r2SCAN+rVV10 run on CsCaTmBr6 in P312 finished: formation energy per atom = -2.18 eV atom⁻¹
r2SCAN+rVV10 run on trigonal CoSeCl in No. 156 finished: formation energy per atom = -0.65 eV atom⁻¹
r2SCAN run on Ni2In-type BaH2 finished: formation energy per atom = -0.62 eV atom⁻¹; vs measured: BaH2 (Pnma): formation enthalpy -179 kJ/mol (298 K)
r2SCAN run on NaTl3Cr2O8 in P-3m1 finished: formation energy per atom = -1.68 eV atom⁻¹
r2SCAN run on Ba2CuF6 in C2/m finished: formation energy per atom = -3.40 eV atom⁻¹
r2SCAN run on cubic Zr-Cu-Zn compound ZrCu4Zn in No. 216 finished: formation energy per atom = -0.18 eV atom⁻¹
r2SCAN+U run on tetragonal strontium manganese fluoride (Sr2MnF6) in No. 136 finished: formation energy per atom = -3.72 eV atom⁻¹
r2SCAN run on tetragonal Ta-V-Mo compound Ta4VMo5 in No. 123 finished: formation energy per atom = -0.16 eV atom⁻¹
r2SCAN run on orthorhombic strontium plutonium oxide (Sr2PuO4) in No. 55 finished: formation energy per atom = -3.27 eV atom⁻¹
r2SCAN run on triclinic lutetium osmium oxide (LuOsO4) in No. 2 finished: formation energy per atom = -2.31 eV atom⁻¹
r2SCAN run on triclinic Ag10Ge3S11 in No. 2 finished: formation energy per atom = -0.27 eV atom⁻¹
r2SCAN run on orthorhombic La-Ir-Ga compound La3Ir3Ga2 in No. 63 finished: formation energy per atom = -0.80 eV atom⁻¹
r2SCAN run on monoclinic potassium europium tantalum oxide (KEu2TaO6) in No. 12 finished: formation energy per atom = -3.04 eV atom⁻¹
r2SCAN run on ZrAuAl in P63mc finished: formation energy per atom = -0.70 eV atom⁻¹
r2SCAN run on tetragonal Hf-Ti-Au-In compound HfTiAuIn in No. 99 finished: formation energy per atom = -0.35 eV atom⁻¹
r2SCAN+rVV10 run on monoclinic Bi3AsSe2 in No. 15 finished: formation energy per atom = -0.13 eV atom⁻¹
r2SCAN run on monoclinic Ba2PbYCu3O7 in No. 8 finished: formation energy per atom = -2.01 eV atom⁻¹
r2SCAN run on Y3PdZn3Si2 in P-62m finished: formation energy per atom = -0.75 eV atom⁻¹
r2SCAN+rVV10 run on orthorhombic barium cerium zinc selenide (Ba2CeZnSe5) in No. 36 finished: formation energy per atom = -1.89 eV atom⁻¹
r2SCAN+U+rVV10 run on monoclinic copper nickel bromide (Cu3NiBr8) in No. 12 finished: formation energy per atom = -0.49 eV atom⁻¹
r2SCAN run on CaLaAg2 in Fm-3m finished: formation energy per atom = -0.30 eV atom⁻¹
r2SCAN run on trigonal Cs-Rb-Na compound CsRb3Na8 in No. 156 finished: formation energy per atom = 0.00 eV atom⁻¹
r2SCAN run on orthorhombic Mg-Rh-Ag compound Mg8RhAg2 in No. 71 finished: formation energy per atom = -0.19 eV atom⁻¹
r2SCAN+rVV10 run on Ba8As3NI4 in R-3m finished: formation energy per atom = -1.60 eV atom⁻¹